First-principles data

r2SCAN ΔSCF on HSE06 geometries run on coherently strained Si0.5Ge0.5 on (001) silicon, Ge atom (bonded to 3 Si at 2.41 to 2.46 Å; 3.5 Å from the defect's centre; 0.5 Å into the Si0.5Ge0.5 from the interface) at a Si vacancy (charge -2; 2.0 Å into the Si from the interface) in a stack (remark: atoms' shifts narrowly missed their lab check; one small model of the interface) finished: Ge 2p BE shift (reference: mean line position inside defect-free Si0.5Ge0.5) = -1.04 eV
HSE run on monoclinic hafnia [#14], tungsten substitutional on hafnium complexed with a silicon substitutional on hafnium, charge -2, spin 1, about C1 symmetry, nucleus: Hf with 7 O at 2.07 to 2.22 Å, 3.16 Å from the atom with the most spin (remark: hardly checked against measurements for such a metal; may be spin-contaminated; the isotropic part lacks core polarization) finished: smallest-magnitude principal value of the ¹⁷⁷Hf hyperfine tensor = 10.7 MHz, ¹⁷⁷Hf A-tensor eigenvalue of intermediate magnitude = 10.9 MHz, ¹⁷⁷Hf principal hyperfine coupling constant (largest in magnitude) = 11.3 MHz